Computed values

| Formula | Space group | Case | Theory | Remark | HSE06 depth of the Te donor level below the CBM [eV] | Deepest defect level from the nearest band edge (HSE06) [eV] |
|---|---|---|---|---|---|---|
| SrMg2N2 | P-3m1 | Te-for-N substitution | a hydrogen-like model (on r2SCAN's band mass) | a hydrogen-like estimate | 0.01 | 0.01 |